DFT results

formula & case & method & remark & result \\
\hline
InGaZnO4 in the amorphous phase & Zn atom (with a share of the trapped electrons; neighbours O at 2.01, 2.09, 2.30 and 2.31 Å; nearest metal Ga at 2.40 Å; 1.72 Å from the defect) at an O vacancy holding one H (charge -1; as H on metal; the missing O was bonded to 1 In, 1 Ga and 1 Zn; nearest metals Ga at 1.7 Å, Zn at 1.7 Å, In at 2.4 Å, Ga at 2.6 Å and In at 2.9 Å) & DFT (r2SCAN) & such values missed their lab check; a learned potential made the glass; it may ionize in a larger cell; metals trap two of the electrons, and in HSE06 such forms are almost never as stable as charge +1 & C_Q (e²qQ/h) of ⁶⁷Zn 16.6 MHz; ηQ 0.38 \\
amorphous In-Ga-Zn-O (In:Ga:Zn = 1:1:2) & Zn atom (bonded to 4 O; 2.82 Å from the defect) at interstitial H (charge -1; as H on metal; nearest metals Ga at 1.7 Å, In at 1.9 Å, Zn at 2.8 Å, Zn at 2.9 Å and Zn at 3.2 Å) & HSE06 on r2SCAN geometries & such values missed their lab check; a learned potential made the glass; usually not the lowest form at this charge & C_Q (e²qQ/h) of ⁶⁷Zn -18.9 MHz \\
amorphous Ga-Zn-O with Ga:Zn = 1:5 & Zn atom (bonded to 4 O; to 5 O without the defect; 2.44 Å from the defect) at an O vacancy (charge +2; the missing O was bonded to 4 Zn; nearest metals Zn at 1.9 Å, Zn at 2.0 Å, Zn at 2.3 Å, Zn at 2.4 Å and Ga at 2.9 Å) & HSE06 on r2SCAN geometries & such values missed their lab check; a learned potential made the glass & C_Q (e²qQ/h) of ⁶⁷Zn 18.0 MHz \\
amorphous In-Zn-O with In:Zn = 5:1 & Zn atom (bonded to 5 O; 2.78 Å from the defect) at interstitial H (charge +1; as a hydroxyl; nearest metals In at 2.4 Å, In at 2.6 Å, Zn at 2.8 Å, In at 2.8 Å and In at 2.8 Å) & DFT (r2SCAN) & such values missed their lab check; a learned potential made the glass; the sign means little, as η is near 1 & C_Q (e²qQ/h) of ⁶⁷Zn 25.7 MHz; ηQ 0.94 \\
amorphous In-Ga-Zn oxide (In:Ga:Zn = 1:3:2) & Zn atom (bonded to 5 O; to 4 O without the defect; 2.46 Å from the defect) at interstitial H (charge +1; as a hydroxyl; nearest metals Ga at 2.3 Å, Ga at 2.4 Å, Zn at 2.5 Å, Zn at 2.9 Å and Ga at 3.1 Å) & LAK on r2SCAN geometries & such values missed their lab check; a learned potential made the glass; includes a lasting rearrangement of the glass; the sign means little, as η is near 1 & C_Q (e²qQ/h) of ⁶⁷Zn 8.6 MHz \\
amorphous In-Zn-O with In:Zn = 1:2 & Zn atom (bonded to 4 O; to 5 O without the defect; 3.44 Å from the defect) at interstitial H (charge -1; as a hydroxyl; nearest metals Zn at 2.4 Å, Zn at 2.4 Å, In at 2.6 Å, In at 2.7 Å and Zn at 2.7 Å) & LAK on r2SCAN geometries & such values missed their lab check; a learned potential made the glass; it may ionize in a larger cell; metals trap two of the electrons, and in HSE06 such forms are almost never as stable as charge +1; includes a lasting rearrangement of the glass & C_Q (e²qQ/h) of ⁶⁷Zn -17.1 MHz \\
amorphous Ga-Zn-O with Ga:Zn = 1:2 & Zn atom (bonded to 4 O at 1.89 to 2.11 Å), defect-free, quenched sample 5 & DFT (r2SCAN) & such values missed their lab check; a learned potential made the glass & C_Q (e²qQ/h) of ⁶⁷Zn -24.2 MHz; ηQ 0.59 \\
amorphous In-Zn-O with In:Zn = 1:5 & Zn atom (bonded to 4 O at 1.88 to 2.17 Å) (the higher in coupling of 2 such), defect-free, quenched sample 4 & HSE06 on r2SCAN geometries & such values missed their lab check; a learned potential made the glass & C_Q (e²qQ/h) of ⁶⁷Zn 41.6 MHz \\